Calculated properties

Q: What does Meep, on r2SCAN with the gap of HSE06 give for PrCaSrSbO₆ [P1̄, #2]?
A: The wire-grid polarisation extinction ratio for 193 nm light is 9.6 dB and the pass-axis transmittance of the wire grid at 193 nm is 49 %.

Q: What does Meep, on r2SCAN+rVV10 with the gap of HSE06 give for PbGeS₂ [Pmc2₁, #26]?
A: The wire-grid polarisation extinction ratio for 193 nm light is 20.4 dB and the pass-axis transmittance of the wire grid at 193 nm is 33 %.

Task: estimate the Meep, on r2SCAN result for the Mn-Pd-Cu compound MnPd₁₂Cu₆ [R3̄, #148].
Answer: wire-grid polarisation extinction ratio for 193 nm light 8.3 dB and pass-axis transmittance of the wire grid at 193 nm 22 %

Q: What does Meep, on r2SCAN give for the scandium zinc silicide Sc₂ZnSi₃ [Fmmm, #69]?
A: The wire-grid polarisation extinction ratio for 193 nm light is 19.9 dB and the pass-axis transmittance of the wire grid at 193 nm is 35 %.

Task: estimate the Meep, on r2SCAN+rVV10 result for the In-Pb-Bi compound In₄PbBi₃ [I4/mcm, #140].
Answer: wire-grid polarisation extinction ratio for 193 nm light 2.9 dB and pass-axis transmittance of the wire grid at 193 nm 28 %

Q: What does Meep, on r2SCAN give for the scandium indium oxide Sc₃InO₂ [Pmmn, #59]?
A: The wire-grid polarisation extinction ratio for 193 nm light is 10.0 dB and the pass-axis transmittance of the wire grid at 193 nm is 23 %.

Q: What does Meep, on r2SCAN with the gap of HSE06 give for alpha-Mg3Bi2 [P-3m1]?
A: The wire-grid polarisation extinction ratio for 193 nm light is 8.0 dB and the pass-axis transmittance of the wire grid at 193 nm is 27 %.

Task: estimate the Meep, on r2SCAN+rVV10 with the gap of HSE06 result for Si₂BAs [I4̄2d, #122].
Answer: wire-grid polarisation extinction ratio for 193 nm light 24.0 dB and pass-axis transmittance of the wire grid at 193 nm 42 %

Task: estimate the Meep, on r2SCAN+U with the gap of HSE06 result for alpha-VO₅S [P4/n, #85].
Answer: wire-grid polarisation extinction ratio for 193 nm light 8.0 dB and pass-axis transmittance of the wire grid at 193 nm 57 %

Task: estimate the Meep, on r2SCAN with the gap of HSE06 result for the magnesium scandium oxide MgSc₂O₄ [Cmce, #64].
Answer: wire-grid polarisation extinction ratio for 193 nm light 6.6 dB and pass-axis transmittance of the wire grid at 193 nm 54 %

Task: estimate the Meep, on r2SCAN+rVV10 result for the mercury palladium telluride HgPd₂Te₃ [P3̄m1, #164].
Answer: wire-grid polarisation extinction ratio for 193 nm light 15.6 dB and pass-axis transmittance of the wire grid at 193 nm 26 %

Task: estimate the Meep, on r2SCAN result for the scandium bismuth oxide Sc₂BiO [P4/nmm, #129].
Answer: wire-grid polarisation extinction ratio for 193 nm light 16.5 dB and pass-axis transmittance of the wire grid at 193 nm 28 %